hybrid DFT (HSE06) run on K4(O2)F2 (No. 65) finished: theoretical minimum direct energy gap = 2.03 eV